First-principles data

We ran r2SCAN+rVV10 with HSE06 band edges on a film of cubic LaPt2(110) on orthorhombic CaZrO3(100) (remark: this method failed a lab check: a barrier's change between two metals on one substrate) and found that its n-SBH is 1.18 eV and its p-SBH is 4.45 eV. When a film of cubic LaMg(110) on rhombohedral InSe(0001) is calculated with r2SCAN+rVV10 with HSE06 band edges (remark: this method failed a lab check: a barrier's change between two metals on one substrate), the n-SBH is 0.532 eV and the p-SBH is 0.592 eV.